Simulation summary

hybrid DFT (HSE06) predicts that SrGaScS4 (P4/nbm) has an E_f of -1.61 eV atom⁻¹.

hybrid DFT (HSE06) gives trigonal TbY2AuZn2 (No. 164) a DOS near E_F (about ±0.4 eV) of 0.566 states/eV per atom, a spin polarisation of the electronic states near the Fermi level of 6.25 % and a largest local magnetic moment (spin contribution) of 6.157 μ_B.

DFT-PBEsol predicts that hexagonal HfZnIn (No. 194) has a K_0 of 112 GPa.

Stillinger-Weber (force field) gives HgCd3SeTe3 (P3m1) (remark: without LO-TO splitting) a highest-frequency Γ mode without LO–TO splitting of 236 1/cm.

DFT-PBEsol predicts that ReIr3 (P63/mmc) has a ρ(300 K) of 19.4 micro-ohm cm.

vdW-DF3-opt1 predicts that epsilon1-Cu3Ge (No. 59) (uniaxially strained by -0.5% along [001]) has a DOS near E_F (about ±0.2 eV) of 0.275 states/eV per atom, an E_strain of 0.138 meV/atom and a uniaxial stress (tension positive) of -0.480 GPa.

PBEsol+SOC gives cubic RuAu3 (No. 221) (in the RuPt3 lattice) a DOS near E_F (about ±0.2 eV) of 1.084 states/eV per atom and a mean Fermi velocity ⟨v_F⟩ of 2.756 10⁵ m/s.

DFT (LDA) gives Ga3InAsSb2P (Pm) an average volume per atom of 25.5 Å3/atom.

PET-OMAD-S (machine-learned potential) gives tetragonal RhPdZn2 (No. 123) a polycrystalline shear modulus in the Voigt-Reuss-Hill approximation of 67.99 GPa, a Young's modulus (Voigt–Reuss–Hill average) of 179.7 GPa, a c11 of 277.4 GPa, a c12 of 84.72 GPa, a c13 of 143.9 GPa and a c33 of 207.6 GPa.

MACE-MPA-0 (machine-learned potential) predicts that orthorhombic CsBa2TaO5 (No. 71) has a polycrystalline shear modulus in the Voigt-Reuss-Hill approximation of 36.32 GPa, a Young's modulus (Voigt–Reuss–Hill average) of 93.24 GPa, a Poisson's ratio (Voigt–Reuss–Hill average) of 0.284, a longitudinal sound velocity v_l (polycrystalline) of 4.310 km/s, a transverse acoustic velocity v_T in polycrystalline form of 2.369 km/s and a Debye temperature derived from elastic moduli of 294.3 K.

mBEEF gives SrGaN (P4/nmm) (-1% uniaxial strain along [100]) an average volume per atom of 19.1 Å3/atom.

HSE12s gives cubic NiCuGaAl (No. 216) a DOS near E_F (about ±0.2 eV) of 0.171 states/eV per atom and a mean Fermi velocity ⟨v_F⟩ of 14.13 10⁵ m/s.

GFN1-xTB (tight binding) predicts that orthorhombic ordered Sn0.25Ge0.125Si0.625 (No. 25) has an average volume per atom of 24.4 Å3/atom.

rigid-ion Morse (force field) predicts that post-perovskite MgGeO3 (No. 63) (+0.5% (100) biaxial strain) has an E_strain of 0.589 meV/atom and a mean in-plane stress σ_∥ (positive = tensile) of 2.003 GPa.

hybrid DFT (HSE06) predicts that tetragonal MgBi2 (No. 98) has a computed bandgap energy of 0.35 eV.

bond-order (force field) predicts that rhombohedral ordered Cd0.5Zn0.5Te (No. 160) (applied [1-100]–[0001] shear of +2.25%) has an E_strain of 1.011 meV/atom and a shear stress of 0.464 GPa.

rVV10 predicts that monoclinic Cu2HgSnSe3Te (No. 8) (-1% (010) biaxial strain) has a computed bandgap energy of 0.00 eV.

hybrid DFT (HSE06) gives Pt2NiSi6 (P-3m1) a computed bandgap energy of 0.00 eV.

AM05 gives Ga4PAsSb2 (P3m1) (on the lattice of In4PAsSb2) a computed bandgap energy of 0.00 eV.

hybrid DFT (HSE06) predicts that RuSF (P3m1) has a net magnetization of 0.33 Bohr magnetons per atom.

MACE-MPA-0 (machine-learned potential) predicts that tetragonal ordered ZnS0.5Se0.5 (No. 115) (at 1.5 GPa) has a lowest ω_opt(Γ) (< 0 if imaginary) of 59.37 1/cm.

rev-vdW-DF2 gives rhombohedral Ti2ZnGa3 (No. 166) an E_f of -0.30 eV atom⁻¹.

DFT-PBEsol gives monoclinic Al4N3Sb (No. 8) a DOS near E_F (about ±0.2 eV) of 0.241 states/eV per atom.

hybrid DFT (HSE06) predicts that InGa5B2Sb8 (R3m) has an E_f of 0.05 eV atom⁻¹.

HSE06+D3 gives InBr2 (C2/m) a mean distance d_avg of the 4 nearest atoms from the In site of 2.648 angstrom.

DFT (r2SCAN) predicts that monoclinic Si2S3O (No. 5) has a largest normal-mode wavenumber at the simulation cell's Brillouin-zone center of 964.8 1/cm and a ΔE_mix vs. I-42d SiS2 and I-42d SiO2 of 72.60 meV/atom.

DFT (r2SCAN) predicts that tetragonal ordered Ta1.75Nb0.25Mo (No. 139) has a DOS near E_F (about ±0.4 eV) of 0.906 states/eV per atom, a largest normal-mode wavenumber at the simulation cell's Brillouin-zone center of 230.5 1/cm and a ΔE_mix vs. P4/mmm Ta2Mo and P4/mmm Nb2Mo of 4.817 meV/atom.

DFT-PBEsol gives cubic NbNi5 (No. 216) (at 4 GPa) (remark: without LO-TO splitting) a highest-frequency Γ mode without LO–TO splitting of 475 1/cm.

r2SCAN+D3(BJ) predicts that Ca2Ti2SnSiO10 (C2) (+0.75% biaxial strain in the (010) plane) has a computed bandgap energy of 3.14 eV.

r2SCAN+rVV10 gives Ge3STe5 (P3m1) (on the lattice of Zr3STe5) a mean nearest-neighbour (NN) spacing of 2.785 angstrom and an average distance from the Ge site to its first coordination shell of 2.796 angstrom.

DFT-PBEsol predicts that tetragonal Pd2Au2Al (No. 139) has an E_f of -0.50 eV atom⁻¹.

GLLB-SC gives MgCdHgSe3 (P3m1) a conduction-band effective mass of 0.08 m_e.